Computed values

formula & symmetry & case & theory & result \\
\hline
rhombohedral MnB$_{2}$GeO$_{6}$ & R$\bar{3}$ & spins alternating (0001) planes & HISS & max. atomic spin moment m$_{s}$ 4.533 μB; ΔE vs. FM start -0.32 meV per Mn atom \\
tetragonal HfPt$_{2}$ & I4/mmm & - & DFT-PBEsol & B$_{0}$ 218 GPa \\